PBE gives As₃I₈Y₈ (R3̄m, rhombohedral) a mass per unit volume of 4.73 g/cm^3, an energy relative to competing phases of 26 meV/atom, a cohesive energy per atom of 4.15 eV per atom and a total density of states (TDOS) at EF of 0.32 per eV per atom.